First-principles data

Calculations on TaNb3C2N2 (Pmm2, No. 25) (m/n superlattice, m = 1, n = 1) with MACE-MPA-0 (machine-learned potential) yield a volume of 11.1 Å³ per atom.

Calculations on ZrTiSi2 (Pmn21) with PBE yield a volume of 16.3 Å³ per atom.

Calculations on ScAlB2N4 (P3m1, No. 156) (m/n superlattice, m = 1, n = 1) with PET-OMAD-S (machine-learned potential) yield a volume of 9.0 Å³ per atom.

With PBE, we obtain for AlGaN2 (P-3m1) (4 + 4 superlattice) a volume of 10.8 Å³ per atom.

With LDA, we obtain for SnPbSi4Ge6 (Pmm2) (1 + 1 superlattice) a volume of 22.8 Å³ per atom.

With rev-vdW-DF2, we obtain for Ge4SSe3 (Pm) a volume of 22.8 Å³ per atom.

With PET-MAD-S 1.6 (machine-learned potential), we obtain for ZrTaGe2Si2 (C2, No. 5) (m/n superlattice, m = 1, n = 1) a volume of 16.2 Å³ per atom.

With PET-OMat-S (machine-learned potential), we obtain for Ni2SeS (R3m, No. 160) (m/n superlattice, m = 2, n = 2) a volume of 14.9 Å³ per atom.

Calculations on MnFe2Ni (Pmmm, No. 47) with PBE yield a volume of 11.8 Å³ per atom.

With EAM (force field), we obtain for Fe2Pt4CuNi (P4/mmm, No. 123) (m/n superlattice, m = 1, n = 1) (remark: not the ground state) a volume of 12.8 Å³ per atom.

Calculations on Ru2NiPtGeSi3 (Pm, No. 6) (m/n superlattice, m = 1, n = 1) with PBE yield a volume of 14.1 Å³ per atom.

With PET-OMAD-S (machine-learned potential), we obtain for InSn (P4/mmm) (3 + 3 superlattice) a volume of 26.0 Å³ per atom.